Simulation summary

Within PBEsol, monoclinic Sr2TaNbF14 (Pm) (+1.5% biaxial (001) strain at constant perpendicular cell length) is found to have a static relative permittivity of 11.0.
Within LDA, monoclinic CsHBrI (Pm) is found to have a static relative permittivity of 7.0.